First-principles data

We ran HISS on an N vacancy near the interface of Si3N4 on polar GaN surfaces (a-Si3N4/GaN(000-1) N-face, interface 2, 2.2 Å into the a-Si3N4, site bonded to 3 Si) (remark: one site in one model; a metastable level in HSE06; its rebonding leaves an atom further out short of a bond; not converged with the cell's size; the same calculation in HSE06 missed its lab check) and found that its transition level above valence band of GaN (+2/+1) is 1.49 eV.

We ran TASK on a near-interface interstitial O atom in the Al2O3-on-GaN(0001) stack (0.0 Å into the GaN from interface 2, the N face, (000-1), of GaN against Al2O3, bonded to 3 Ga at charge +2, bonded to 3 Al at charge -2) (remark: one site in one model; its depth differs with its charge; the same calculation in HSE06 missed its lab check) and found that its transition level above valence band of GaN (0/-2) is 0.92 eV.

We ran HSE06 hybrid DFT on near-interface N vacancy in SiO2/GaN(1-100) (6.2 Å into the GaN from interface 1, site bonded to 4 Ga) (remark: one site in one model; a metastable level; this method missed its lab check) and found that its transition level above valence band of GaN (+3/+2) is 0.47 eV, its transition level below conduction band of GaN (+3/+2) is 2.74 eV, its transition level above valence band of amorphous SiO2 (+3/+2) is 1.36 eV, its transition level below conduction band of amorphous SiO2 (+3/+2) is 6.11 eV, its transition level above valence band of GaN (+2/+1) is 0.41 eV and its transition level below conduction band of GaN (+2/+1) is 2.81 eV.

We ran r2SCAN meta-GGA on a Ga vacancy with added 2 H near the interface of Al2SiO5 on GaN(0001) (3.5 Å into the GaN from interface 1, the Ga face, (0001), of GaN against Al2SiO5) (remark: one site in one model; a metastable level in HSE06; a broken-symmetry spin state; the same calculation in HSE06 missed its lab check) and found that its transition level above valence band of GaN (+1/0) is 0.07 eV.

When V_Ga near the interface of HfO2 with the (0001) face of GaN (6.1 Å into GaN from interface 1, Ga-face GaN (0001) / HfO2, 4-fold N coordination) is calculated with TASK (remark: one site in one model; a metastable level in HSE06; the defect moves or rebonds away from this site; the same calculation in HSE06 missed its lab check), the transition level above valence band of GaN (+3/+2) is 0.56 eV.

We ran r2SCAN meta-GGA on an N vacancy near the interface of pseudomorphic Al0.5Ga0.5N on GaN(0001) (6.1 Å into GaN from interface 2, N-face GaN (000-1) / Al0.5Ga0.5N, 4-fold Ga coordination) (remark: one site in one model; one charge is only metastable; the same calculation in HSE06 missed its lab check) and found that its transition level above valence band of GaN (+3/+2) is -0.07 eV, its transition level above valence band of GaN (+3/+1) is -0.09 eV, its transition level above valence band of GaN (+2/+1) is -0.11 eV, its transition level above valence band of GaN (+1/0) is 2.43 eV and its transition level above valence band of GaN (0/-1) is 2.58 eV.

We ran HSE06 hybrid DFT on an Al vacancy near the interface of pseudomorphic Al0.25Ga0.75N on GaN(0001) (1.6 Å into Al0.25Ga0.75N from interface 1, Ga-face (0001) GaN against Al0.25Ga0.75N, site bonded to 4 N) (remark: one site in one model; a metastable level; the defect moves or rebonds away from this site; a broken-symmetry spin state; this method missed its lab check) and found that its transition level above valence band of GaN (+2/+1) is 0.98 eV, its transition level below conduction band of GaN (+2/+1) is 2.23 eV, its transition level above valence band of Al0.25Ga0.75N (+2/+1) is 1.18 eV and its transition level below conduction band of Al0.25Ga0.75N (+2/+1) is 2.53 eV.